Computed values

compound & space group & case & method & remark & surface energy per unit area [J/m2] \\
\hline
orthorhombic ZrGe$_3$ (001) & No. 63 & 9.6 Å film & HSE06 & doubtful: it includes the strain energy of another functional's geometry & 1.1 \\
rhombohedral BaLaTe$_2$ (10$\bar{1}$0) & No. 166 & 5.4 Å film & HSE06 & doubtful: it includes the strain energy of another functional's geometry & 0.6 \\
HfZr3NbN5 & I4mm & (110) surface, 6.8 Å film & LDA & doubtful: it includes the strain energy of another functional's geometry & 1.9 \\
monoclinic LaTl$_5$Te$_4$ (010) & No. 12 & 9.2 Å film & PET-MAD-S 1.6 (machine-learned potential) & - & 0.3 \\